First-principles data

## (0 0 1) Ga12Mg surface [Im-3, no. 204], 7.7 Å thick film
hybrid DFT (HSE06) results
workfunction: 4.00 eV

## GeSi [Cm, no. 8], P_Si (next to 3 Ge and 1 Si), 1 in every 18 substituted
AM05 results
remark: doubtful: it includes the strain energy of another functional's geometry
ΔE_sub: 0.40 eV

## La4Pd2Sn5 [C2/m, no. 12], Y_La (15-fold site), 1 in every 12 substituted
DFT (r2SCAN) results
ΔE_sub: 0.36 eV

## Zr3Ti3Ge2Si [P-62m], (10-10) surface, 18.2 Å film
optPBE-vdW results
workfunction: 3.75 eV

## AlB5V4 [Amm2, no. 38]
TM results
remark: doubtful: it includes the strain energy of another functional's geometry
V2B3–V2Al3 mixing energy (Cmcm endmembers as reference): 94.13 meV/atom

## Cl2GeY2 [R-3m, no. 166]
SevenNet-0+D3(BJ) (machine-learned potential) results
B_0: 38 GPa

## (11-20) In5N4P surface [R3m, no. 160], 3.6 Å thick film
HSE12 results
computed direct band gap: 2.500 eV

## CaMgS2 [Cmcm], (001) surface, 8.2 Å film
rSCAN results
remark: doubtful: it includes the strain energy of another functional's geometry
specific surface energy: 0.37 J m⁻²

## CN3Ta4 [P-6m2, no. 187], As_N (site 1 of 2), 1 in every 12 substituted
DFT-PBEsol results
ΔE_sub: 5.01 eV

## Ag4Sc5Zn [P4/mmm, no. 123]
MACE-MPA-0 (machine-learned potential) results
heat of formation: -0.30 eV per atom

## Mg3Pd2RhY3 [P-62m, no. 189]
DFT (r2SCAN) results
cell parameter a: 7.387 angstrom
c-axis length: 4.069 angstrom
D_calc: 5.659 g/cm³
mean nearest-neighbour distance: 2.839 angstrom
smallest interatomic separation: 2.702 angstrom

## GePd3Pt3Si2 [P3, no. 143], neutral Pt_Pd, 27 atoms per supercell, pure elements as reference
MACE-MPA-0 (machine-learned potential) results
energy of formation: 0.26 eV